{"compound": "a-(SiO₂)₀.₆₁₃(Al₂O₃)₀.₁₅₆(TiO₂)₀.₂₃₁", "method": "DFT-r2SCAN", "remark": "a learned potential made the glass", "static dielectric constant": 6.22}
{"compound": "a-(SnO₂)₀.₅₁₆(ZnO)₀.₄₀₉(Ga₂O₃)₀.₀₇₅", "method": "DFT-r2SCAN", "remark": "a learned potential made the glass", "static dielectric constant": 14.0}
{"compound": "a-(TiO₂)₀.₅₉₈(Al₂O₃)₀.₂₂(GeO₂)₀.₁₈₃", "method": "DFT-r2SCAN", "remark": "a learned potential made the glass", "static dielectric constant": 15.7}
{"compound": "a-Si₀.₅₃Mg₀.₄₇O₀.₇₅N₀.₅₂", "method": "DFT-r2SCAN", "remark": "a learned potential made the glass", "static dielectric constant": 8.77}
{"compound": "a-(In₂O₃)₀.₄₂₁(Ga₂O₃)₀.₁₆₇(ZnO)₀.₂₅₄(SnO₂)₀.₁₅₉", "method": "DFT-r2SCAN", "remark": "a learned potential made the glass", "static dielectric constant": 14.6}
{"compound": "amorphous Si50Ge12Se38", "method": "DFT-r2SCAN", "remark": "a learned potential made the glass", "static dielectric constant": 11.2}
{"compound": "a-Si₀.₆B₀.₂₂Al₀.₁₈O₀.₈₈N₀.₆₁", "method": "DFT-r2SCAN", "remark": "a learned potential made the glass", "static dielectric constant": 5.62}
{"compound": "a-(Al₂O₃)₀.₄₉₃(CaO)₀.₅₀₇", "method": "DFT-r2SCAN", "remark": "a learned potential made the glass", "static dielectric constant": 9.16}